At the r2SCAN+rVV10 level, P63/mmc Ru(10-10) on Fm-3m MgSe(100) (remark: this method failed a lab check: work of separation) shows a work of separation of 1.60 J/m².
At the r2SCAN+rVV10 level, NaBr (100) deposited on SnO$_2$ (100), coincidence cell 2 shows a work of separation of 0.315 J/m², a shortest distance across of 2.35 Å and an interface dipole of -0.971 eV.
According to r2SCAN+rVV10, RuAl (111) deposited on ε-GaSe (0001) (remark: this method failed a lab check: work of separation) has a work of separation of 0.972 J/m².
At the r2SCAN+rVV10 level, BiOCl (001) deposited on Bi$_2$S$_3$ (100) shows a work of separation of 0.267 J/m², a shortest distance across of 3.22 Å and an interface dipole of -0.0266 eV.